formula, space group, case, functional, remark, result
hydroxylated α-Al2O3(0001) surface with 15.3 bridging OH groups per nm², -, "O atom (in a molecule with no bond to the surface; bonded to H and C; accepting an H bond from O, donating an H bond to O) of intact adsorbed acetylacetone (enol), adsorption density 0.73 nm⁻²", PBEsol ΔSCF on r2SCAN+rVV10 geometries, not checked against measurements, core-level O 1s binding-energy shift (relative to O bonded to H and C in gaseous Hacac) -0.74 eV
low-density a-InGaZnO4 model with ρ = 5.24 g·cm⁻³, -, hydroxyl's O at interstitial H (charge +1), LAK ΔSCF on r2SCAN geometries, "a learned potential made the glass; without the cell's charged background, about 0.2 eV higher per unit of positive charge; some sites aren't minima in HSE06; some sites include a lasting rearrangement of the glass", "mean O 1s core-level binding-energy shift over 31 sites (relative to the O mean in the defect-free film) 1.72 eV; lowest of 31 site-resolved oxygen 1s binding-energy shifts, with the oxygen mean in the defect-free film taken as zero 0.63 eV; O 1s binding energy minus its mean over O atoms in the defect-free film, highest of 31 sites 2.32 eV; chemical shift of the O 1s binding energy with respect to its average in the defect-free film, averaged over the 5 O atoms bound to 1 Ga and 1 Zn 1.68 eV; O 1s XPS binding-energy shift from the element's average in the defect-free film (mean over the 4 sites 2-fold coordinated by In) 1.26 eV; chemical shift of the O 1s binding energy with respect to its average in the defect-free film, averaged over the 6 O atoms bound to 2 In and 1 Zn 1.52 eV"
α-cristobalite SiO2(101) with 4.9 single silanols per nm², -, "O atom (in CH3O3S; bonded to S, and to Si of the surface) of the adsorbed product of the step OH* + MeSO3H → O3SMe* + H2O, coverage 0.61 per nm²", PBEsol ΔSCF on r2SCAN+rVV10 geometries, not checked against measurements; the product may have lower forms, ΔEB(O 1s) vs. S-bound O in CH3SO3H(g) 0.77 eV
TiN(001)/m-HfO2(010)/TiN(001) stack, -, O atom (bonded to 2 Hf at 1.97 to 2.10 Å and 1 Ti at 2.08 Å; 3.0 Å from the defect's centre; 2.0 Å into the monoclinic HfO2(010) from the electrode's outer plane) at interstitial F (2.0 Å into the monoclinic HfO2(010) from the electrode's outer plane) in a stack, LAK ΔSCF on r2SCAN geometries, "atoms' shifts narrowly missed their lab check; one small model of the interface; the stack has a lower, rebuilt form; includes a wider rearrangement of the stack; atoms move off their sites; the shift's zero is unsure by a few tenths of an eV", ΔEB(O 1s) with respect to the mean EB 3 to 5.5 Å from the metal in monoclinic HfO2(010) without the defect -0.53 eV
rutile (TiO2), -, "aluminum-for-titanium substitution, charge -1, atom: O with 1 Al at 1.91 Å and 2 Ti at 1.92 to 1.94 Å, 1.9 Å from the defect", HSE06 ΔSCF on r2SCAN geometries, such values missed their lab check, ΔBE(O 1s) vs. defect-free bulk -0.05 eV
amorphous In-Ga-Zn oxide (In:Ga:Zn = 1:3:6), -, "O atom (of a hydroxyl; neighbours Ga at 1.86 Å (which has 4 O), Zn at 1.91 Å (4 O); H at 1.005 Å; 1.0 Å from the defect) at interstitial H (charge +1; as a hydroxyl; nearest metals Zn at 2.4 Å, Ga at 2.5 Å, Zn at 2.6 Å, Zn at 2.8 Å and Zn at 2.9 Å)", r2SCAN ΔSCF, "a learned potential made the glass; without the cell's charged background, about 0.2 eV higher per unit of positive charge", O 1s core-level shift (CLS) from the mean O binding energy in the pristine film 1.42 eV
amorphous Al2O3 on the (001) surface of bixbyite In2O3, -, O atom (bonded to 4 In at 2.15 to 2.22 Å; 4.2 Å from the defect's centre; 2.7 Å into the bixbyite In2O3 from the interface) at an O vacancy with added 2 F (charge 0; 0.8 Å into the amorphous Al2O3 from the interface) in a stack, HSE06 ΔSCF, atoms' shifts narrowly missed their lab check; one small model of the interface; includes a wider rearrangement of the stack, O 1s core-level shift relative to the same atom in the defect-free structure 0.43 eV
a-InZnO (In:Zn = 1:1), -, "O atom (neighbours Zn at 2.05 Å (which has 4 O), In at 2.11 Å (4 O), Zn at 2.14 Å (5 O), Zn at 2.14 Å (5 O); 2.36 Å from the defect) at an O vacancy holding one H (charge -1; as H on metal; the missing O was bonded to 3 In and 1 Zn; nearest metals In at 1.7 Å, In at 2.3 Å, In at 2.5 Å, In at 2.5 Å and Zn at 3.5 Å)", HSE06 ΔSCF on r2SCAN geometries, "not checked against measurements; a learned potential made the glass; it may ionize in a larger cell; metals trap two of the electrons, and in HSE06 such forms are almost never as stable as charge +1; without the cell's charged background, about 0.2 eV higher per unit of positive charge", O 1s core-level shift (CLS) from the mean O binding energy in the pristine film -1.53 eV
baddeleyite-type HfO2, -, "magnesium–silicon complex (Mg_Hf–Si_Hf), charge -2, atom: O with 1 Si at 1.64 Å, 1 Hf at 2.06 Å and 1 Mg at 2.08 Å, 1.6 Å from the defect", HSE06 ΔSCF on r2SCAN geometries, such values missed their lab check, O 1s BE shift referenced to the same crystallographic site in the pristine host 0.17 eV; O 1s XPS chemical shift vs. the mean of all oxygen sites in the defect-free crystal -0.09 eV
"fluorinated hexagonal La2O3(0001), with 15.0 F per nm²", -, surface O atom (bonded to 3 La; 2.8 Å below the surface's top heavy atom; one of 2 alike), PBEsol ΔSCF on r2SCAN+rVV10 geometries, "its lab check passed, but had no case like this; one of several forms of this termination; the surface is metastable, as it has a lower form; the substrate's O line converged slowly; a little less sure, as it converged slowly", O 1s chemical shift referenced to the substrate's own O 1s line -0.33 eV
bare Ru(0001), -, "O atom (bonded to C, and to Ru of the surface) of intact adsorbed HCOOH, coverage 0.99 per nm²", r2SCAN ΔSCF on r2SCAN+rVV10 geometries, "not checked against measurements; at best metastable, as a reacted form is lower", "O 1s core-electron binding energy shift (ΔCEBE) relative to O bound to C in an isolated HCOOH molecule once the adsorbate-free substrate's work function is added -1.46 eV; initial-state contribution to the O 1s core-level shift relative to O bonded to C in gas-phase HCOOH, with the work function of the adsorbate-free surface added 1.99 eV; core-hole screening part of the O 1s CLS relative to O bonded to C in an isolated HCOOH molecule, with the pre-adsorption surface work function added to the binding energy -3.45 eV"
a-InZnO (In:Zn = 1:3), -, "O atom (neighbours Zn at 1.86 Å (which has 4 O), Zn at 1.90 Å (4 O), Zn at 1.92 Å (4 O); 3.65 Å from the defect) at interstitial H (charge -1; as H on metal; nearest metals Zn at 1.7 Å, Zn at 1.7 Å, Zn at 2.5 Å, Zn at 2.7 Å and Zn at 2.8 Å)", HSE06 ΔSCF on r2SCAN geometries, "not checked against measurements; a learned potential made the glass; usually not the lowest form at this charge; without the cell's charged background, about 0.2 eV higher per unit of positive charge", O 1s core-level shift (CLS) from the mean O binding energy in the pristine film -0.97 eV
amorphous In-Ga-Zn oxide (In:Ga:Zn = 4:2:3), -, "O atom (neighbours Zn at 2.05 Å (which has 4 O), In at 2.14 Å (5 O), In at 2.17 Å (6 O), In at 2.27 Å (5 O); 2.54 Å from the defect) at an O vacancy (charge 0; the missing O was bonded to 3 In and 1 Zn; nearest metals In at 1.7 Å, In at 2.1 Å, Zn at 2.4 Å, In at 2.7 Å and Zn at 3.1 Å)", r2SCAN ΔSCF, not checked against measurements; a learned potential made the glass; it may ionize in a larger cell, O 1s core-level shift (CLS) from the mean O binding energy in the pristine film -0.41 eV
bixbyite In2O3, Ia-3, "Au on In's site, charge +2, on the In site with 6 O at 2.18 Å, atom: O with 1 Au at 2.03 Å and 3 In at 2.23 to 2.29 Å, 2.0 Å from the defect", HSE06 ΔSCF on r2SCAN geometries, such values missed their lab check, ΔBE(O 1s) vs. defect-free bulk 1.43 eV
a-InZnO (In:Zn = 1:2), -, "O atom (of a hydroxyl; neighbours Zn at 2.05 Å (which has 4 O), Zn at 2.23 Å (4 O), In at 2.29 Å (6 O), Zn at 2.44 Å (5 O); H at 0.972 Å; 0.97 Å from the defect) at interstitial H (charge +1; as a hydroxyl; nearest metals Zn at 2.4 Å, Zn at 2.6 Å, Zn at 2.6 Å, In at 2.7 Å and Zn at 2.8 Å)", r2SCAN ΔSCF, "a learned potential made the glass; without the cell's charged background, about 0.2 eV higher per unit of positive charge", O 1s core-level shift (CLS) from the mean O binding energy in the pristine film 2.11 eV
amorphous In-Ga-Zn oxide (In:Ga:Zn = 1:3:2), -, "O atom (of a hydroxyl; neighbours Ga at 1.86 Å (which has 4 O), In at 2.13 Å (5 O); H at 0.973 Å; 0.97 Å from the defect) at interstitial H (charge +1; as a hydroxyl; nearest metals Ga at 2.3 Å, Zn at 2.7 Å, In at 2.7 Å, Ga at 2.9 Å and In at 2.9 Å)", HSE06 ΔSCF on r2SCAN geometries, "a learned potential made the glass; without the cell's charged background, about 0.2 eV higher per unit of positive charge", O 1s core-level shift (CLS) from the mean O binding energy in the pristine film 1.97 eV
amorphous Al2O3 film on a β-Ga2O3(-201) substrate, -, O atom (bonded to 3 Al at 1.78 to 1.99 Å; 1.0 Å into the amorphous Al2O3 from the interface) in a stack, r2SCAN ΔSCF on HSE06 geometries, atoms' shifts narrowly missed their lab check; one small model of the interface; the glass has partly ordered; includes this model's interface dipole, O 1s XPS chemical shift from the mean line in the interior of the β-Ga2O3 layer 0.30 eV
amorphous phase of In-Ga-Zn-O with 2:1:2 cation stoichiometry, -, "O atom (neighbours Zn at 1.93 Å (which has 5 O), Zn at 1.95 Å (4 O), Zn at 1.97 Å (4 O)), quenched, defect-free, sample ID 4", HSE06 ΔSCF on r2SCAN geometries, not checked against measurements; a learned potential made the glass, O 1s core-level shift (CLS) from the mean O binding energy in the pristine film 0.00 eV
Si(001)–SiO2 interface model 4, -, "O atom (bonded to 2 Si at 1.63 to 1.64 Å with an angle of 138°; 3.4 Å from the defect's centre; 0.1 Å into the Si from the interface) at a Si dangling bond (backed by three Si, a centre of the Pb family) (charge -1; 1.1 Å into the Si from the interface) in a stack", HSE06 ΔSCF, atoms' shifts narrowly missed their lab check; one small model of the interface, O 1s core-level shift relative to the same atom in the defect-free structure -0.80 eV
lanthanum-doped HfO2/SiO2 on (001) silicon, -, O atom (bonded to 2 Si at 1.61 to 1.69 Å with an angle of 134°; 3.5 Å from the defect's centre; 0.9 Å into the amorphous SiO2 from the Si/SiO2 interface at the channel's lower face) at a Si dangling bond (backed by three Si) (charge -1; 0.4 Å into the Si from the Si/SiO2 interface at the channel's lower face) in a stack, PBEsol ΔSCF on HSE06 geometries, atoms' shifts narrowly missed their lab check; one small model of the interface, "EB(O 1s) − mean EB(O 1s, interior of defect-free a-SiO2 on the upper channel face) -1.24 eV; initial-state part of the O 1s shift (relative to the mean line inside the amorphous SiO2 on the channel's upper face without the defect) -0.45 eV; final-state (screening) part of the O 1s shift (relative to the mean line inside the amorphous SiO2 on the channel's upper face without the defect) -0.79 eV"
rutile SnO2, P42/mnm, "Zn on Sn's site next to a vacancy of O, charge 0, atom: O with 2 Sn at 2.00 to 2.02 Å and 1 Zn at 2.10 Å, 2.1 Å from the defect", HSE06 ΔSCF on r2SCAN geometries, such values missed their lab check, ΔBE(O 1s) vs. defect-free bulk -0.91 eV
monoclinic HfO2(001) on amorphous SiO2, -, O atom (bonded to 1 Si at 1.63 Å and 2 Hf at 2.02 to 2.35 Å; 3.3 Å from the defect's centre; at the interface) at an O vacancy (charge -1; spin moment 1 μB; 0.2 Å into the monoclinic HfO2 from the interface) in a stack, HSE06 ΔSCF, atoms' shifts narrowly missed their lab check; one small model of the interface; the mean of any spin-split line, shift in the oxygen 1s binding energy from its average in the interior of the monoclinic HfO2 in the structure without the defect -0.02 eV
amorphous In-Ga-Zn oxide (In:Ga:Zn = 10:1:1), -, "O atom (of a hydroxyl; neighbours In at 2.20 Å (which has 5 O), In at 2.22 Å (6 O), In at 2.25 Å (5 O); H at 0.971 Å; 0.97 Å from the defect) at interstitial H (charge -1; as a hydroxyl; nearest metals In at 2.4 Å, In at 2.5 Å, In at 2.5 Å, In at 2.6 Å and In at 3.1 Å)", r2SCAN ΔSCF, "a learned potential made the glass; it may ionize in a larger cell; metals trap two of the electrons, and in HSE06 such forms are almost never as stable as charge +1; includes a lasting rearrangement of the glass; without the cell's charged background, about 0.2 eV higher per unit of positive charge", O 1s core-level shift (CLS) from the mean O binding energy in the pristine film 2.20 eV
amorphous Ga-Zn oxide (Ga:Zn = 1:2), -, O atom (of those within 4 Å) whose 1s level changes most at an O vacancy (charge 0), r2SCAN ΔSCF, not checked against measurements; a learned potential made the glass; some sites include a lasting rearrangement of the glass, "mean O 1s core-level binding-energy shift over 7 sites (relative to the O mean in the defect-free film) -0.02 eV; lowest of 7 site-resolved oxygen 1s binding-energy shifts, with the oxygen mean in the defect-free film taken as zero -0.92 eV; O 1s binding energy minus its mean over O atoms in the defect-free film, highest of 7 sites 1.09 eV; 1σ scatter in ΔEB(O 1s) over 7 sites 0.70 eV"